Simulation summary

Calculations on the transition state of the gas-phase ligand exchange ZrF4 + SiH(CH3)3 → ZrHF3 + SiF(CH3)3 (singlet path) with ωB97X-D3(BJ) yield a d(Zr–F) of the breaking bond of 2.12 angstrom, a MBO of the breaking Zr–F bond of 0.42, a d(Si–H) of the breaking bond of 1.74 angstrom, a MBO of the breaking Si–H bond of 0.42, a length of the developing zirconium–hydrogen bond of 1.95 angstrom and a Mayer bond order of the developing zirconium–hydrogen bond of 0.49.
Calculations on the transition state of the gas-phase protolysis ZrF3I + HI → ZrF2I2 + HF (singlet path) with ωB97X-D3(BJ) yield a d(Zr–F) of the breaking bond of 2.08 angstrom, a MBO of the breaking Zr–F bond of 0.55, a d(H–I) of the breaking bond of 1.79 angstrom, a MBO of the breaking H–I bond of 0.62, a length of the developing zirconium–iodine bond of 2.99 angstrom and a Mayer bond order of the developing zirconium–iodine bond of 0.52.